Task: estimate the r2SCAN+rVV10 result for a C atom (bonded to 3 H and C; one of 4 alike) of intact adsorbed Hf(OEt)4 on a-Al2O3 with OH coverage of 7.2 nm⁻² (coverage 0.45 per nm²) (remark: one small patch, and a learned potential made the glass; the surface is metastable, as it has a lower form; a bond of the surface opens).
Answer: d(C–H) 1.09 angstrom, bond distance R(C–C) 1.52 angstrom and height above the topmost non-hydrogen atom of the adsorbate-free surface 4.1 angstrom

Task: estimate the r2SCAN+rVV10 result for a C atom (bonded to 3 H and Si; C-Si 1.88 Å; one of 2 alike) of intact adsorbed SiMe3(NMe2) on clean bixbyite In2O3(111) surface (coverage 0.56 per nm²).
Answer: d(C–H) 1.09 angstrom and height above the topmost non-hydrogen atom of the adsorbate-free surface 4.0 angstrom

Task: estimate the r2SCAN+rVV10 result for a C atom (bonded to 3 H and C; one of 4 alike) of intact adsorbed Zr(OEt)4 on α-cristobalite SiO2(101) with 4.9 single silanols per nm² (coverage 0.61 per nm²).
Answer: d(C–H) 1.09 angstrom, bond distance R(C–C) 1.52 angstrom and height above the topmost non-hydrogen atom of the adsorbate-free surface 3.1 angstrom

Task: estimate the r2SCAN+rVV10 result for a C atom (in C2H6Ga; bonded to 3 H and Ga) of the adsorbed product of the step GaMe3 → GaMe2* + Me* on adsorbate-free Ta(110) (coverage 0.81 per nm²) (remark: the product may have lower forms).
Answer: d(C–H) 1.09 angstrom, d(C–Ga) 1.96 angstrom and height above the topmost non-hydrogen atom of the adsorbate-free surface 4.0 angstrom

Q: What does r2SCAN+rVV10 give for a C atom (bonded to 3 H and C; one of 6 alike) of intact adsorbed W(NtBu)2(NMe2)2 on clean MgO(100) surface (coverage 0.57 per nm²)?
A: The d(C–H) is 1.09 angstrom, the bond distance R(C–C) is 1.53 angstrom and the height above the topmost non-hydrogen atom of the adsorbate-free surface is 3.0 angstrom.

Task: estimate the r2SCAN+rVV10 result for a C atom (bonded to 2 H, N and C; one of 2 alike) of intact adsorbed trimethyl(pyrrolidino)silane on OH-terminated anatase TiO2(001) (4.7 terminal OH nm⁻²) (coverage 0.78 per nm²) (remark: the real surface's full reconstruction is left out; at best metastable, as a reacted form is lower).
Answer: d(C–H) 1.09 angstrom, d(C–N) 1.51 angstrom, bond distance R(C–C) 1.52 angstrom and height above the topmost non-hydrogen atom of the adsorbate-free surface 1.1 angstrom

Q: What does r2SCAN+rVV10 give for a C atom (bonded to H and 2 C, and to 3 Co of the surface) of intact adsorbed CoCp2 on adsorbate-free Co(0001) (coverage 1.19 per nm²) (remark: partly dissociated, with a bond stretched by over 18%; at best metastable, as a reacted form is lower)?
A: The d(C–H) is 1.11 angstrom, the bond distance R(C–C) is 1.45 angstrom, the distance from C to the nearest surface Co atom is 2.22 angstrom, the max. C-Co bond length (adsorbate-substrate) is 2.40 angstrom and the height above the topmost non-hydrogen atom of the adsorbate-free surface is 1.9 angstrom.

Q: What does r2SCAN+rVV10 give for a C atom (in C2H5Zn; bonded to 3 H and C) of the adsorbed product of the step S-H* + ZnEt2 → S-ZnEt* + C2H6 on SH- and H-passivated Ge(100)-2×1 (one of each per dimer, SH lining one side of the row and H the other) (coverage 0.78 per nm²) (remark: the product may have lower forms)?
A: The d(C–H) is 1.09 angstrom, the bond distance R(C–C) is 1.53 angstrom and the height above the topmost non-hydrogen atom of the adsorbate-free surface is 2.1 angstrom.

Q: What does r2SCAN+rVV10 give for a C atom (bonded to H, 2 C and Pt) of intact adsorbed Pt(MeCp)Me3 on clean GaN(10-10) surface (coverage 1.01 per nm²) (remark: partly dissociated, with a bond stretched by over 18%; at best metastable, as a reacted form is lower)?
A: The d(C–H) is 1.09 angstrom, the min. C-C bond distance is 1.40 angstrom, the largest bonded C–C distance is 1.48 angstrom, the d(C–Pt) is 2.38 angstrom and the height above the topmost non-hydrogen atom of the adsorbate-free surface is 2.0 angstrom.

Q: What does r2SCAN+rVV10 give for a C atom (in C2H6AlCl; bonded to 3 H and Al; one of 2 alike) of reacted AlMe2Cl (turned into C2H6AlClF (with F from the slab, on Si)) on Si(111) surface with each outermost Si atom capped by one F atom (coverage 0.87 per nm²) (remark: an idealized termination; other products may be lower)?
A: The d(C–H) is 1.09 angstrom, the d(C–Al) is 1.93 angstrom and the height above the topmost non-hydrogen atom of the adsorbate-free surface is 2.5 angstrom.

Q: What does r2SCAN+rVV10 give for a C atom (bonded to 3 H and C) of intact adsorbed HNEtMe on a-HfO2 with OH coverage of 6.7 nm⁻² (coverage 0.84 per nm²) (remark: one small patch, and a learned potential made the glass)?
A: The d(C–H) is 1.09 angstrom, the bond distance R(C–C) is 1.51 angstrom and the height above the topmost non-hydrogen atom of the adsorbate-free surface is 0.0 angstrom.

Q: What does r2SCAN+rVV10 give for a C atom (bonded to 2 H, N and C; one of 2 alike) of intact adsorbed SiH3(NEt2) on clean NiSi(010) (Pnma setting, b the shortest axis) (coverage 0.89 per nm²) (remark: the thin slab distorts; the surface is metastable, as it has a lower form)?
A: The d(C–H) is 1.09 angstrom, the d(C–N) is 1.50 angstrom, the bond distance R(C–C) is 1.52 angstrom and the height above the topmost non-hydrogen atom of the adsorbate-free surface is 2.5 angstrom.